{"compound": "SnIn2AgAu2", "space_group": "P-4m2, no. 115", "system": "biaxial ε_∥ = -0.75%, (001) plane", "method": "PBEsol", "lowest optical phonon at the zone centre (negative if imaginary) [cm⁻¹]": 39.90}